Calculated properties

According to r2SCAN on HSE06 geometries, the Mg$_{\mathrm{Ga}}$-Mg$_{\mathrm{Ga}}$ complex in alpha-GaN (charge -1, spin 1/2, about Cs symmetry, nucleus: Ga with 4 N at 1.93 to 1.95 Å, 1.93 Å from the atom with the most spin, mean of 2 alike) has an e²qQ/h for ⁶⁹Ga of 5.74 MHz and a spin-up minus spin-down electron count in the atom's Voronoi cell of -0.007 electrons.